Task: estimate the PET-OMat-S+D3(BJ) (machine-learned potential) result for a neutral Zn-on-Al antisite in ZnAl2O4 spinel (Fd-3m) (28-atom cell, from the pure elements).
Answer: formation energy 6.00 eV

Task: estimate the PBE+D3(BJ) result for a neutral vacancy on the Hf sublattice (V(Hf)) (site 3 of 3) in Hf3TiSe8 (P2/m) (24-atom supercell, elemental reference states) (remark: doubtful).
Answer: formation energy 6.83 eV

Task: estimate the DFT (LDA) result for neutral antisite Ge on the Co sublattice (Ge(Co)) (6-fold site) in Ti4Co7Ge6 (Im-3m) (34-atom supercell, elemental reference states) (remark: doubtful: it includes the strain energy of another functional's geometry).
Answer: formation energy 4.28 eV

Q: What does MACE-MPA-0 (machine-learned potential) give for a neutral C interstitial in MnS (I-4m2) (under +2% of biaxial strain in the (001) plane, 32-atom cell, Mn-rich) (remark: doubtful: it relaxed to a cell whose proportions differ from the given one's by over 8%)?
A: The formation energy is 3.49 eV.

Task: estimate the vdW-DF-C09 result for a neutral vacancy on the Pb sublattice (V(Pb)) in PbGe (F-43m) (in the lead-rich limit, using a cell of 32 atoms) (remark: doubtful: it includes the strain energy of another functional's geometry).
Answer: formation energy 0.87 eV

Q: What does DFT-PBE give for a neutral C interstitial defect (C(i)) in palladium (27-atom supercell, elemental reference states) (remark: doubtful: it includes the strain energy of another functional's geometry)?
A: The formation energy is 1.23 eV.

Task: estimate the PET-OMat-S (machine-learned potential) result for neutral antisite Zn on the Mg sublattice (Zn(Mg)) (site 2 of 2) in Mg3Zn2O5 (I4/mmm) (50-atom supercell, elemental reference states).
Answer: formation energy 2.77 eV

Q: What does PET-OMat-S (machine-learned potential) give for a neutral Si vacancy in hexagonal Ta5Si3 (P63/mcm) (32-atom cell, Ta-rich)?
A: The formation energy is 1.94 eV.

Task: estimate the AM05 result for a neutral vacancy on the Se sublattice (V(Se)) in Pb2CdS2Se (P-3m1) (24-atom supercell, elemental reference states) (remark: doubtful: it includes the strain energy of another functional's geometry).
Answer: formation energy 2.02 eV

Q: What does PBE+D3(BJ) give for neutral antisite S on the Se sublattice (S(Se)) (site 2 of 3) in In2SeS (Cm) (36-atom supercell, elemental reference states)?
A: The formation energy is -0.23 eV.

Q: What does DFT-PBEsol give for a neutral Al vacancy (next to 1 As and 3 Bi) in GaAl3As3Bi (R3m) (32-atom cell, from the pure elements)?
A: The formation energy is 0.76 eV.

Q: What does WC give for a neutral vacancy on the Ni sublattice (V(Ni)) in MnNiF4 (Cmmm) (24-atom supercell, elemental reference states) (remark: doubtful: it includes the strain energy of another functional's geometry)?
A: The formation energy is 0.74 eV.

Task: estimate the MACE-MPA-0 (machine-learned potential) result for a neutral vacancy on the Zr sublattice (V(Zr)) in calcium zirconate (P3m1) (+2% biaxial strain in the (0001) plane of the ordered structure, 30-atom supercell, referenced to the pure elements).
Answer: formation energy 10.96 eV

Q: What does WC give for a neutral H interstitial defect (H(i)) in magnesium oxide (in the magnesium-rich limit, using a cell of 32 atoms) (remark: doubtful: it includes the strain energy of another functional's geometry)?
A: The formation energy is 3.58 eV.

Task: estimate the PET-OMat-S (machine-learned potential) result for a neutral B-on-P antisite in BP (Imm2) (under -1.2% of biaxial strain in the (110) plane, 32-atom cell, P-rich).
Answer: formation energy 3.68 eV

Q: What does SevenNet-l3i5 (machine-learned potential) give for a neutral vacancy on the N sublattice (v(N)) (next to 3 Nb and 3 V) in TaNbVN3 (P3m1) (24-atom supercell, elemental reference states)?
A: The formation energy is 2.23 eV.

Task: estimate the DFT-PBE result for a neutral Hf-on-Nb antisite in Hf3NbN4 (Pm-3m) (32-atom cell, from the pure elements).
Answer: formation energy -1.62 eV

Q: What does DFT-PBEsol give for a neutral vacancy on the Si sublattice (V(Si)) in SiGe7 (P-42m) (Ge-rich chemical potentials, 32 atoms per supercell, biaxial ε∥ = -1.5% in (001)) (remark: doubtful: it includes the strain energy of another functional's geometry)?
A: The formation energy is 2.14 eV.

Q: What does DFT-r2SCAN give for a neutral Li interstitial defect (Li(i)) in orthorhombic iron ditelluride (in the tellurium-rich limit, using a cell of 24 atoms)?
A: The formation energy is 0.41 eV.

Q: What does r2SCAN+D3(BJ)-ATM give for a neutral O interstitial (O(i)) in Ba2BiTaO6 (Pm) (30-atom supercell, elemental reference states) (remark: doubtful: it includes the strain energy of another functional's geometry)?
A: The formation energy is -1.34 eV.

Q: What does MACE-MPA-0 (machine-learned potential) give for a neutral vacancy on the Ti sublattice (V(Ti)) in HfTi2N3 (P-3m1) (24-atom supercell, elemental reference states)?
A: The formation energy is 3.24 eV.

Task: estimate the PET-OMat-S (machine-learned potential) result for neutral antisite Mn on the Pd sublattice (Mn(Pd)) in MnPd2Li (Fm-3m) (32-atom supercell, elemental reference states).
Answer: formation energy 1.73 eV

Q: What does DFT-PBEsol give for neutral antisite Si on the Ge sublattice (Si(Ge)) (site 2 of 2) in Ge3Si (C2/m) (biaxially strained by +0.8% in the (100) plane ({111} in cubic notation), cell of 32 atoms, silicon-rich conditions)?
A: The formation energy is 0.07 eV.

Q: What does DFT (LDA) give for a neutral Cu interstitial defect (Cu(i)) in InGaAlSb3 (Cm) (36-atom supercell, elemental reference states) (remark: doubtful: it includes the strain energy of another functional's geometry)?
A: The formation energy is 1.83 eV.